Simulation summary

Crystal, Symmetry, Theory, Remark, Result, experimental value
FeAlO3, "R-3, #148", r²SCAN+U, -, "maximum local moment m_max 3.95 Bohr magnetons; magnetization 0.00 T; lowest energy among non-FM spin configurations, referenced to FM -13 meV per magnetic atom", "FeAlO3 (orthorhombic, Pna21): saturation moment per atom 0.08 μB (powder, approximate, spontaneous magnetization per Fe)"
GdPd4AgCd4, "P4/m, #83", DFT (r2SCAN), -, "maximum local moment m_max 7.06 Bohr magnetons; magnetization 0.46 T; magnitude of the spin polarization at the Fermi level 2 %; lowest energy among non-FM spin configurations, referenced to FM 0.0 meV per magnetic atom", -
BaCrHO2, "Cmcm, #63", DFT-PBE, -, "maximum local moment m_max 1.91 Bohr magnetons; magnetization 0.00 T; lowest energy among non-FM spin configurations, referenced to FM -317 meV per magnetic atom", -
MnAu3B, "Pmmn, #59", DFT (r2SCAN), the magnetic order is undecided, "maximum local moment m_max 3.04 Bohr magnetons; magnetization 0.45 T; magnitude of the spin polarization at the Fermi level 2 %; lowest energy among non-FM spin configurations, referenced to FM 0.0 meV per magnetic atom", -